Simulation summary

jeppeite (K2Ti6O13) | r2SCAN meta-GGA | highest phonon frequency ω_max 955 cm⁻¹ | maximum longitudinal phonon frequency at the Gamma point 955 cm⁻¹ | average phonon wavenumber 371 cm⁻¹ | Debye temperature from the mean phonon frequency 711 K | largest gap in the vibrational density of states (VDOS) 0 cm⁻¹ | zero-point vibrational energy (ZPVE) 68.9 meV atom⁻¹
BaNi2S4 in P21/m | r2SCAN meta-GGA | highest phonon frequency ω_max 447 cm⁻¹ | maximum longitudinal phonon frequency at the Gamma point 447 cm⁻¹ | average phonon wavenumber 227 cm⁻¹ | Debye temperature from the mean phonon frequency 435 K | largest gap in the vibrational density of states (VDOS) 35 cm⁻¹ | zero-point vibrational energy (ZPVE) 42.2 meV atom⁻¹
Ho2O2(SO4) in C2/c | r2SCAN meta-GGA | highest phonon frequency ω_max 1244 cm⁻¹ | maximum longitudinal phonon frequency at the Gamma point 1243 cm⁻¹ | average phonon wavenumber 440 cm⁻¹ | Debye temperature from the mean phonon frequency 844 K | largest gap in the vibrational density of states (VDOS) 325 cm⁻¹ | zero-point vibrational energy (ZPVE) 81.8 meV atom⁻¹
BaNiSn3 in No. 107 | r2SCAN meta-GGA | highest phonon frequency ω_max 198 cm⁻¹ | average phonon wavenumber 113 cm⁻¹ | Debye temperature from the mean phonon frequency 217 K | largest gap in the vibrational density of states (VDOS) 10 cm⁻¹ | zero-point vibrational energy (ZPVE) 21.0 meV atom⁻¹ | specific heat cv at 298 K 0.220 J/g·K
La5B4N9 in No. 57 | r2SCAN meta-GGA | highest phonon frequency ω_max 1292 cm⁻¹ | maximum longitudinal phonon frequency at the Gamma point 1292 cm⁻¹ | average phonon wavenumber 476 cm⁻¹ | Debye temperature from the mean phonon frequency 914 K | largest gap in the vibrational density of states (VDOS) 89 cm⁻¹ | zero-point vibrational energy (ZPVE) 88.6 meV atom⁻¹
P-phase Cu2MoS4 | r²SCAN+rVV10 | highest phonon frequency ω_max 471 cm⁻¹ | maximum longitudinal phonon frequency at the Gamma point 471 cm⁻¹ | average phonon wavenumber 232 cm⁻¹ | Debye temperature from the mean phonon frequency 444 K | largest gap in the vibrational density of states (VDOS) 136 cm⁻¹ | zero-point vibrational energy (ZPVE) 43.1 meV atom⁻¹
AgZnIrF6 in P-31c | r2SCAN meta-GGA | highest phonon frequency ω_max 527 cm⁻¹ | average phonon wavenumber 256 cm⁻¹ | Debye temperature from the mean phonon frequency 492 K | largest gap in the vibrational density of states (VDOS) 49 cm⁻¹ | zero-point vibrational energy (ZPVE) 47.7 meV atom⁻¹ | specific heat cv at 298 K 0.400 J/g·K
UPtGa in No. 189 | r2SCAN meta-GGA | highest phonon frequency ω_max 193 cm⁻¹ | average phonon wavenumber 112 cm⁻¹ | Debye temperature from the mean phonon frequency 214 K | largest gap in the vibrational density of states (VDOS) 11 cm⁻¹ | zero-point vibrational energy (ZPVE) 20.8 meV atom⁻¹ | specific heat cv at 298 K 0.145 J/g·K
MoOF4 in No. 14 | r²SCAN+rVV10 | highest phonon frequency ω_max 1092 cm⁻¹ | maximum longitudinal phonon frequency at the Gamma point 1092 cm⁻¹ | average phonon wavenumber 342 cm⁻¹ | Debye temperature from the mean phonon frequency 657 K | largest gap in the vibrational density of states (VDOS) 297 cm⁻¹ | zero-point vibrational energy (ZPVE) 63.7 meV atom⁻¹
ThRhSb in F-43m | r²SCAN+rVV10 | highest phonon frequency ω_max 168 cm⁻¹ | maximum longitudinal phonon frequency at the Gamma point 162 cm⁻¹ | average phonon wavenumber 115 cm⁻¹ | Debye temperature from the mean phonon frequency 220 K | largest gap in the vibrational density of states (VDOS) 0 cm⁻¹ | zero-point vibrational energy (ZPVE) 21.4 meV atom⁻¹
NaVS2 in No. 160 | r2SCAN meta-GGA (remark: may be too low, without LO-TO splitting) | highest phonon frequency ω_max 382 cm⁻¹
BaP3 in P21/c | r²SCAN+rVV10 | highest phonon frequency ω_max 462 cm⁻¹ | average phonon wavenumber 220 cm⁻¹ | Debye temperature from the mean phonon frequency 422 K | largest gap in the vibrational density of states (VDOS) 173 cm⁻¹ | zero-point vibrational energy (ZPVE) 41.0 meV atom⁻¹ | specific heat cv at 298 K 0.384 J/g·K
CaCr2Al20 in Fd-3m | r2SCAN meta-GGA | highest phonon frequency ω_max 417 cm⁻¹ | average phonon wavenumber 238 cm⁻¹ | Debye temperature from the mean phonon frequency 456 K | largest gap in the vibrational density of states (VDOS) 10 cm⁻¹ | zero-point vibrational energy (ZPVE) 44.2 meV atom⁻¹ | specific heat cv at 298 K 0.745 J/g·K
Ca2CdAs2 in Cmc21 | r²SCAN+rVV10 | highest phonon frequency ω_max 254 cm⁻¹ | maximum longitudinal phonon frequency at the Gamma point 254 cm⁻¹ | average phonon wavenumber 145 cm⁻¹ | Debye temperature from the mean phonon frequency 278 K | largest gap in the vibrational density of states (VDOS) 0 cm⁻¹ | zero-point vibrational energy (ZPVE) 26.9 meV atom⁻¹
YScCr2O8 in No. 22 | r²SCAN+U (remark: may be too low, without LO-TO splitting) | highest phonon frequency ω_max 951 cm⁻¹
DyGa in No. 63 | r2SCAN meta-GGA | highest phonon frequency ω_max 203 cm⁻¹ | average phonon wavenumber 117 cm⁻¹ | Debye temperature from the mean phonon frequency 224 K | largest gap in the vibrational density of states (VDOS) 21 cm⁻¹ | zero-point vibrational energy (ZPVE) 21.7 meV atom⁻¹ | specific heat cv at 298 K 0.209 J/g·K
Sr6Se5S in No. 12 | r²SCAN+rVV10 | highest phonon frequency ω_max 232 cm⁻¹ | maximum longitudinal phonon frequency at the Gamma point 232 cm⁻¹ | average phonon wavenumber 127 cm⁻¹ | Debye temperature from the mean phonon frequency 243 K | largest gap in the vibrational density of states (VDOS) 0 cm⁻¹ | zero-point vibrational energy (ZPVE) 23.6 meV atom⁻¹
cubic CaAuBi | r²SCAN+rVV10 (remark: may be too low, without LO-TO splitting) | highest phonon frequency ω_max 204 cm⁻¹
Cu2Al6O5(BO3)4 in No. 8 | r2SCAN meta-GGA | highest phonon frequency ω_max 1420 cm⁻¹ | maximum longitudinal phonon frequency at the Gamma point 1420 cm⁻¹ | average phonon wavenumber 552 cm⁻¹ | Debye temperature from the mean phonon frequency 1059 K | largest gap in the vibrational density of states (VDOS) 207 cm⁻¹ | zero-point vibrational energy (ZPVE) 102.7 meV atom⁻¹
AgCuF3 in P-1 | r2SCAN meta-GGA | highest phonon frequency ω_max 534 cm⁻¹ | maximum longitudinal phonon frequency at the Gamma point 534 cm⁻¹ | average phonon wavenumber 211 cm⁻¹ | Debye temperature from the mean phonon frequency 404 K | largest gap in the vibrational density of states (VDOS) 0 cm⁻¹ | zero-point vibrational energy (ZPVE) 39.2 meV atom⁻¹
Sr6CoRu2O12 in No. 12 | r²SCAN+U | highest phonon frequency ω_max 784 cm⁻¹ | maximum longitudinal phonon frequency at the Gamma point 784 cm⁻¹ | average phonon wavenumber 293 cm⁻¹ | Debye temperature from the mean phonon frequency 561 K | largest gap in the vibrational density of states (VDOS) 20 cm⁻¹ | zero-point vibrational energy (ZPVE) 54.4 meV atom⁻¹
Fe2P-type Mn2P in P-62m | r2SCAN meta-GGA | highest phonon frequency ω_max 443 cm⁻¹ | average phonon wavenumber 239 cm⁻¹ | Debye temperature from the mean phonon frequency 459 K | largest gap in the vibrational density of states (VDOS) 42 cm⁻¹ | zero-point vibrational energy (ZPVE) 44.5 meV atom⁻¹ | specific heat cv at 298 K 0.471 J/g·K
Ca2N2F in No. 15 | r2SCAN meta-GGA | highest phonon frequency ω_max 1248 cm⁻¹ | average phonon wavenumber 333 cm⁻¹ | Debye temperature from the mean phonon frequency 638 K | largest gap in the vibrational density of states (VDOS) 606 cm⁻¹ | zero-point vibrational energy (ZPVE) 61.9 meV atom⁻¹ | specific heat cv at 298 K 0.788 J/g·K
PrP5 in No. 11 | r2SCAN meta-GGA (remark: may be too low, without LO-TO splitting) | highest phonon frequency ω_max 500 cm⁻¹
Al2O3 in C2/m | r2SCAN meta-GGA | highest phonon frequency ω_max 969 cm⁻¹ | maximum longitudinal phonon frequency at the Gamma point 969 cm⁻¹ | average phonon wavenumber 492 cm⁻¹ | Debye temperature from the mean phonon frequency 944 K | largest gap in the vibrational density of states (VDOS) 0 cm⁻¹ | zero-point vibrational energy (ZPVE) 91.5 meV atom⁻¹; vs experiment: Al2O3 (corundum, R-3c): Debye temperature 1030 K (from elastic constants, from room-temperature mean sound velocity)
Ba(IO3)2 in No. 15 | r2SCAN meta-GGA | highest phonon frequency ω_max 823 cm⁻¹ | maximum longitudinal phonon frequency at the Gamma point 822 cm⁻¹ | average phonon wavenumber 319 cm⁻¹ | Debye temperature from the mean phonon frequency 613 K | largest gap in the vibrational density of states (VDOS) 311 cm⁻¹ | zero-point vibrational energy (ZPVE) 59.4 meV atom⁻¹
C8H9F8N4NiSb in No. 129 | r²SCAN+rVV10 | highest phonon frequency ω_max 3244 cm⁻¹ | average phonon wavenumber 887 cm⁻¹ | Debye temperature from the mean phonon frequency 1702 K | largest gap in the vibrational density of states (VDOS) 1552 cm⁻¹ | zero-point vibrational energy (ZPVE) 165.0 meV atom⁻¹ | specific heat cv at 298 K 0.762 J/g·K
Ca3V2Si3O12 in P-1 | r²SCAN+U | highest phonon frequency ω_max 999 cm⁻¹ | average phonon wavenumber 446 cm⁻¹ | Debye temperature from the mean phonon frequency 856 K | largest gap in the vibrational density of states (VDOS) 126 cm⁻¹ | zero-point vibrational energy (ZPVE) 83.0 meV atom⁻¹ | specific heat cv at 298 K 0.687 J/g·K
ErBO3 in No. 15 | r2SCAN meta-GGA | highest phonon frequency ω_max 1220 cm⁻¹ | average phonon wavenumber 510 cm⁻¹ | Debye temperature from the mean phonon frequency 979 K | largest gap in the vibrational density of states (VDOS) 49 cm⁻¹ | zero-point vibrational energy (ZPVE) 94.9 meV atom⁻¹ | specific heat cv at 298 K 0.345 J/g·K
InTaSe2 in No. 187 | r2SCAN meta-GGA | highest phonon frequency ω_max 283 cm⁻¹
reedmergnerite (NaSi3BO8) | r2SCAN meta-GGA | highest phonon frequency ω_max 1251 cm⁻¹ | maximum longitudinal phonon frequency at the Gamma point 1251 cm⁻¹ | average phonon wavenumber 555 cm⁻¹ | Debye temperature from the mean phonon frequency 1065 K | largest gap in the vibrational density of states (VDOS) 31 cm⁻¹ | zero-point vibrational energy (ZPVE) 103.3 meV atom⁻¹
Mg2Rh3O8 in C2/m | r2SCAN meta-GGA (remark: may be too low, without LO-TO splitting) | highest phonon frequency ω_max 666 cm⁻¹